[r2SCAN] CsGa3 (space group I-4m2): bulk modulus divided by modulus of rigidity = 1.16, longitudinal wave velocity = 3.75 km/s, shear wave velocity = 2.37 km/s, mean sound velocity v_m = 2.61 km/s, Debye temperature (Θ_D) = 262 K, minimum lattice thermal conductivity = 0.54 W m⁻¹ K⁻¹